free pair of neutral barium and mercury atoms, lowest state found, E(AB) − E(A) − E(B)
functional: scalar-relativistic CCSD(T)
remark: not checked against measurements
interatomic potential energy U(r) at r = 1.1 Å: 239.3 eV
interatomic potential energy U(r) at r = 1.2 Å: 156.3 eV
interatomic potential energy U(r) at r = 1.3 Å: 104.1 eV
interatomic potential energy U(r) at r = 1.4 Å: 70.58 eV
interatomic potential energy U(r) at r = 1.5 Å: 48.58 eV
interatomic potential energy U(r) at r = 1.6 Å: 33.90 eV

an isolated pair of neutral Cl and Tc atoms, lowest electronic state found, relative to the separate atoms
functional: scalar-relativistic PBE0
remark: not checked against measurements
interatomic potential energy U(r) at r = 0.6 Å: 767.4 eV
interatomic potential energy U(r) at r = 0.7 Å: 468.1 eV
interatomic potential energy U(r) at r = 0.8 Å: 291.0 eV
interatomic potential energy U(r) at r = 0.9 Å: 177.7 eV
interatomic potential energy U(r) at r = 1 Å: 109.2 eV
interatomic potential energy U(r) at r = 1.1 Å: 68.78 eV

an isolated pair of neutral K and Mn atoms, lowest electronic state found, relative to the separate atoms
functional: scalar-relativistic MP2
remark: not checked against measurements
interatomic potential energy U(r) at r = 0.2 Å: 9064.5 eV
interatomic potential energy U(r) at r = 0.25 Å: 5672.1 eV
interatomic potential energy U(r) at r = 0.3 Å: 3703.0 eV
interatomic potential energy U(r) at r = 0.35 Å: 2492.0 eV
interatomic potential energy U(r) at r = 0.4 Å: 1731.5 eV
interatomic potential energy U(r) at r = 0.45 Å: 1246.8 eV

an isolated pair of neutral Tc and Ba atoms, lowest electronic state found, relative to the separate atoms
functional: scalar-relativistic PBE0
remark: not checked against measurements
interatomic potential energy U(r) at r = 0.35 Å: 8921.5 eV
interatomic potential energy U(r) at r = 0.4 Å: 6156.7 eV
interatomic potential energy U(r) at r = 0.45 Å: 4441.6 eV
interatomic potential energy U(r) at r = 0.5 Å: 3292.1 eV
interatomic potential energy U(r) at r = 0.6 Å: 1869.4 eV
interatomic potential energy U(r) at r = 0.7 Å: 1080.8 eV

free pair of neutral iron and krypton atoms, lowest state found, E(AB) − E(A) − E(B)
functional: scalar-relativistic Hartree-Fock
remark: not checked against measurements
interatomic potential energy U(r) at r = 0.25 Å: 9672.3 eV
interatomic potential energy U(r) at r = 0.3 Å: 6387.7 eV
interatomic potential energy U(r) at r = 0.35 Å: 4286.9 eV
interatomic potential energy U(r) at r = 0.4 Å: 2926.6 eV
interatomic potential energy U(r) at r = 0.45 Å: 2077.9 eV
interatomic potential energy U(r) at r = 0.5 Å: 1529.6 eV

free pair of neutral cobalt and silver atoms, lowest state found, E(AB) − E(A) − E(B)
functional: scalar-relativistic CCSD(T)
remark: not checked against measurements
interatomic potential energy U(r) at r = 0.3 Å: 8086.5 eV
interatomic potential energy U(r) at r = 0.35 Å: 5435.1 eV
interatomic potential energy U(r) at r = 0.4 Å: 3776.6 eV
interatomic potential energy U(r) at r = 0.45 Å: 2713.7 eV
interatomic potential energy U(r) at r = 0.5 Å: 1992.6 eV
interatomic potential energy U(r) at r = 0.6 Å: 1047.1 eV

free pair of neutral rubidium and cesium atoms, lowest state found, E(AB) − E(A) − E(B)
functional: scalar-relativistic PBE0
remark: not checked against measurements
interatomic potential energy U(r) at r = 0.8 Å: 617.1 eV
interatomic potential energy U(r) at r = 0.9 Å: 398.5 eV
interatomic potential energy U(r) at r = 1 Å: 270.4 eV
interatomic potential energy U(r) at r = 1.1 Å: 189.6 eV
interatomic potential energy U(r) at r = 1.2 Å: 135.2 eV
interatomic potential energy U(r) at r = 1.3 Å: 97.31 eV

an isolated pair of neutral Xe and Ba atoms, lowest electronic state found, relative to the separate atoms
functional: scalar-relativistic r²SCAN
remark: not checked against measurements
interatomic potential energy U(r) at r = 3.75 Å: 0.133 eV
interatomic potential energy U(r) at r = 4 Å: 0.095 eV
interatomic potential energy U(r) at r = 4.4 Å: 0.059 eV

free pair of neutral carbon and niobium atoms, lowest state found, E(AB) − E(A) − E(B)
functional: scalar-relativistic MP2
remark: not checked against measurements
interatomic potential energy U(r) at r = 1.5 Å: -5.004 eV

free pair of neutral oxygen and sodium atoms, lowest state found, E(AB) − E(A) − E(B)
functional: scalar-relativistic LDA
remark: not checked against measurements
interatomic potential energy U(r) at r = 0.07 Å: 11398.0 eV
interatomic potential energy U(r) at r = 0.1 Å: 6762.3 eV
interatomic potential energy U(r) at r = 0.125 Å: 4740.6 eV
interatomic potential energy U(r) at r = 0.15 Å: 3491.3 eV
interatomic potential energy U(r) at r = 0.2 Å: 2108.4 eV
interatomic potential energy U(r) at r = 0.25 Å: 1382.4 eV

free pair of neutral rhodium and indium atoms, lowest state found, E(AB) − E(A) − E(B)
functional: scalar-relativistic r²SCAN
remark: not checked against measurements
interatomic potential energy U(r) at r = 0.8 Å: 603.2 eV
interatomic potential energy U(r) at r = 0.9 Å: 374.2 eV
interatomic potential energy U(r) at r = 1 Å: 240.6 eV
interatomic potential energy U(r) at r = 1.1 Å: 156.5 eV
interatomic potential energy U(r) at r = 1.2 Å: 102.1 eV
interatomic potential energy U(r) at r = 1.3 Å: 66.03 eV

an isolated pair of neutral Li and Mg atoms, lowest electronic state found, relative to the separate atoms
functional: scalar-relativistic PBE0
remark: not checked against measurements
interatomic potential energy U(r) at r = 2 Å: 1.246 eV
interatomic potential energy U(r) at r = 2.2 Å: 0.543 eV
interatomic potential energy U(r) at r = 2.4 Å: 0.118 eV
interatomic potential energy U(r) at r = 2.6 Å: -0.118 eV

free pair of neutral chromium and molybdenum atoms, lowest state found, E(AB) − E(A) − E(B)
functional: scalar-relativistic r²SCAN
remark: not checked against measurements
interatomic potential energy U(r) at r = 1.2 Å: 29.91 eV
interatomic potential energy U(r) at r = 1.3 Å: 15.52 eV
interatomic potential energy U(r) at r = 1.4 Å: 7.217 eV
interatomic potential energy U(r) at r = 1.5 Å: 2.726 eV
interatomic potential energy U(r) at r = 1.6 Å: 0.513 eV
interatomic potential energy U(r) at r = 1.8 Å: -1.052 eV

an isolated pair of neutral Sb and I atoms, lowest electronic state found, relative to the separate atoms
functional: scalar-relativistic r²SCAN
remark: not checked against measurements
interatomic potential energy U(r) at r = 2.4 Å: -1.847 eV

free pair of neutral manganese and bismuth atoms, lowest state found, E(AB) − E(A) − E(B)
functional: scalar-relativistic r²SCAN
remark: not checked against measurements
interatomic potential energy U(r) at r = 0.35 Å: 7510.5 eV
interatomic potential energy U(r) at r = 0.4 Å: 5136.3 eV
interatomic potential energy U(r) at r = 0.45 Å: 3640.0 eV
interatomic potential energy U(r) at r = 0.5 Å: 2643.9 eV
interatomic potential energy U(r) at r = 0.6 Å: 1434.7 eV
interatomic potential energy U(r) at r = 0.7 Å: 810.7 eV

an isolated pair of neutral K and Bi atoms, lowest electronic state found, relative to the separate atoms
functional: scalar-relativistic ωB97M-V
remark: not checked against measurements
interatomic potential energy U(r) at r = 0.7 Å: 752.7 eV
interatomic potential energy U(r) at r = 0.8 Å: 465.2 eV
interatomic potential energy U(r) at r = 0.9 Å: 300.8 eV
interatomic potential energy U(r) at r = 1 Å: 200.6 eV

free pair of neutral molybdenum and iridium atoms, lowest state found, E(AB) − E(A) − E(B)
functional: scalar-relativistic r²SCAN
remark: not checked against measurements
interatomic potential energy U(r) at r = 0.8 Å: 663.9 eV
interatomic potential energy U(r) at r = 0.9 Å: 392.3 eV
interatomic potential energy U(r) at r = 1 Å: 234.4 eV

an isolated pair of neutral Cl and Y atoms, lowest electronic state found, relative to the separate atoms
functional: scalar-relativistic ωB97M-V
remark: not checked against measurements
interatomic potential energy U(r) at r = 0.5 Å: 1250.4 eV
interatomic potential energy U(r) at r = 0.6 Å: 716.9 eV
interatomic potential energy U(r) at r = 0.7 Å: 448.3 eV
interatomic potential energy U(r) at r = 0.8 Å: 293.2 eV
interatomic potential energy U(r) at r = 0.9 Å: 193.3 eV
interatomic potential energy U(r) at r = 1 Å: 127.3 eV

free pair of neutral indium and antimony atoms, lowest state found, E(AB) − E(A) − E(B)
functional: scalar-relativistic PBE0
remark: not checked against measurements
interatomic potential energy U(r) at r = 0.8 Å: 707.9 eV
interatomic potential energy U(r) at r = 0.9 Å: 452.7 eV
interatomic potential energy U(r) at r = 1 Å: 287.9 eV
interatomic potential energy U(r) at r = 1.1 Å: 182.6 eV
interatomic potential energy U(r) at r = 1.2 Å: 116.5 eV
interatomic potential energy U(r) at r = 1.3 Å: 75.01 eV

an isolated pair of neutral Cl and Ta atoms, lowest electronic state found, relative to the separate atoms
functional: scalar-relativistic LDA
remark: not checked against measurements
interatomic potential energy U(r) at r = 0.3 Å: 7232.6 eV
interatomic potential energy U(r) at r = 0.35 Å: 4827.3 eV
interatomic potential energy U(r) at r = 0.4 Å: 3337.8 eV
interatomic potential energy U(r) at r = 0.45 Å: 2348.1 eV
interatomic potential energy U(r) at r = 0.5 Å: 1678.6 eV
interatomic potential energy U(r) at r = 0.6 Å: 914.8 eV

free pair of neutral potassium and iridium atoms, lowest state found, E(AB) − E(A) − E(B)
functional: scalar-relativistic PBE0
remark: not checked against measurements
interatomic potential energy U(r) at r = 0.7 Å: 641.1 eV
interatomic potential energy U(r) at r = 0.8 Å: 378.9 eV
interatomic potential energy U(r) at r = 0.9 Å: 227.3 eV

an isolated pair of neutral P and La atoms, lowest electronic state found, relative to the separate atoms
functional: scalar-relativistic r²SCAN
remark: not checked against measurements
interatomic potential energy U(r) at r = 0.25 Å: 8789.2 eV
interatomic potential energy U(r) at r = 0.3 Å: 5825.5 eV
interatomic potential energy U(r) at r = 0.35 Å: 3928.5 eV
interatomic potential energy U(r) at r = 0.4 Å: 2742.5 eV
interatomic potential energy U(r) at r = 0.45 Å: 1986.3 eV
interatomic potential energy U(r) at r = 0.5 Å: 1483.7 eV

free pair of neutral tantalum and bismuth atoms, lowest state found, E(AB) − E(A) − E(B)
functional: scalar-relativistic r²SCAN
remark: not checked against measurements
interatomic potential energy U(r) at r = 0.45 Å: 7970.5 eV
interatomic potential energy U(r) at r = 0.5 Å: 5541.1 eV
interatomic potential energy U(r) at r = 0.6 Å: 2859.3 eV
interatomic potential energy U(r) at r = 0.7 Å: 1593.0 eV
interatomic potential energy U(r) at r = 0.8 Å: 928.6 eV
interatomic potential energy U(r) at r = 0.9 Å: 562.4 eV

free pair of neutral cobalt and germanium atoms, lowest state found, E(AB) − E(A) − E(B)
functional: scalar-relativistic r²SCAN
remark: not checked against measurements
interatomic potential energy U(r) at r = 0.6 Å: 741.1 eV
interatomic potential energy U(r) at r = 0.7 Å: 437.9 eV
interatomic potential energy U(r) at r = 0.8 Å: 262.2 eV

free pair of neutral sulfur and zirconium atoms, lowest state found, E(AB) − E(A) − E(B)
functional: scalar-relativistic CCSD(T)
remark: not checked against measurements
interatomic potential energy U(r) at r = 0.2 Å: 11615.2 eV
interatomic potential energy U(r) at r = 0.25 Å: 7109.0 eV
interatomic potential energy U(r) at r = 0.3 Å: 4647.9 eV
interatomic potential energy U(r) at r = 0.35 Å: 3223.6 eV
interatomic potential energy U(r) at r = 0.4 Å: 2328.9 eV
interatomic potential energy U(r) at r = 0.45 Å: 1672.5 eV

free pair of neutral lithium and gallium atoms, lowest state found, E(AB) − E(A) − E(B)
functional: scalar-relativistic PBE0
remark: not checked against measurements
interatomic potential energy U(r) at r = 0.7 Å: 75.86 eV
interatomic potential energy U(r) at r = 0.8 Å: 46.73 eV
interatomic potential energy U(r) at r = 0.9 Å: 29.96 eV
interatomic potential energy U(r) at r = 1 Å: 19.97 eV
interatomic potential energy U(r) at r = 1.1 Å: 13.72 eV
interatomic potential energy U(r) at r = 1.2 Å: 9.592 eV

free pair of neutral aluminum and yttrium atoms, lowest state found, E(AB) − E(A) − E(B)
functional: scalar-relativistic Hartree-Fock
remark: not checked against measurements
interatomic potential energy U(r) at r = 0.5 Å: 1050.0 eV
interatomic potential energy U(r) at r = 0.6 Å: 589.1 eV
interatomic potential energy U(r) at r = 0.7 Å: 355.5 eV
interatomic potential energy U(r) at r = 0.8 Å: 231.8 eV
interatomic potential energy U(r) at r = 0.9 Å: 158.3 eV
interatomic potential energy U(r) at r = 1 Å: 110.0 eV

free pair of neutral zinc and ruthenium atoms, lowest state found, E(AB) − E(A) − E(B)
functional: scalar-relativistic ωB97M-V
remark: not checked against measurements
interatomic potential energy U(r) at r = 0.3 Å: 8355.4 eV
interatomic potential energy U(r) at r = 0.35 Å: 5614.8 eV
interatomic potential energy U(r) at r = 0.4 Å: 3885.9 eV
interatomic potential energy U(r) at r = 0.45 Å: 2787.1 eV
interatomic potential energy U(r) at r = 0.5 Å: 2046.8 eV
interatomic potential energy U(r) at r = 0.6 Å: 1069.6 eV

free pair of neutral silicon and indium atoms, lowest state found, E(AB) − E(A) − E(B)
functional: scalar-relativistic Hartree-Fock
remark: not checked against measurements
interatomic potential energy U(r) at r = 1.2 Å: 48.27 eV
interatomic potential energy U(r) at r = 1.3 Å: 32.92 eV
interatomic potential energy U(r) at r = 1.4 Å: 22.75 eV
interatomic potential energy U(r) at r = 1.5 Å: 15.77 eV
interatomic potential energy U(r) at r = 1.6 Å: 10.86 eV
interatomic potential energy U(r) at r = 1.8 Å: 4.872 eV

free pair of neutral yttrium and technetium atoms, lowest state found, E(AB) − E(A) − E(B)
functional: scalar-relativistic MP2
remark: not checked against measurements
interatomic potential energy U(r) at r = 1 Å: 183.5 eV
interatomic potential energy U(r) at r = 1.1 Å: 110.3 eV
interatomic potential energy U(r) at r = 1.2 Å: 65.76 eV
interatomic potential energy U(r) at r = 1.3 Å: 38.02 eV

free pair of neutral zirconium and xenon atoms, lowest state found, E(AB) − E(A) − E(B)
functional: scalar-relativistic r²SCAN
remark: not checked against measurements; r2SCAN's free Zr atom has a configuration that isn't the lowest in CCSD(T)
interatomic potential energy U(r) at r = 1.1 Å: 189.2 eV
interatomic potential energy U(r) at r = 1.2 Å: 131.6 eV
interatomic potential energy U(r) at r = 1.3 Å: 92.75 eV
interatomic potential energy U(r) at r = 1.4 Å: 65.30 eV
interatomic potential energy U(r) at r = 1.5 Å: 45.65 eV
interatomic potential energy U(r) at r = 1.6 Å: 32.05 eV

free pair of neutral copper and iodine atoms, lowest state found, E(AB) − E(A) − E(B)
functional: scalar-relativistic Hartree-Fock
remark: not checked against measurements
interatomic potential energy U(r) at r = 1.3 Å: 40.21 eV
interatomic potential energy U(r) at r = 1.4 Å: 25.60 eV
interatomic potential energy U(r) at r = 1.5 Å: 16.10 eV
interatomic potential energy U(r) at r = 1.6 Å: 9.828 eV
interatomic potential energy U(r) at r = 1.8 Å: 2.848 eV
interatomic potential energy U(r) at r = 2 Å: -0.217 eV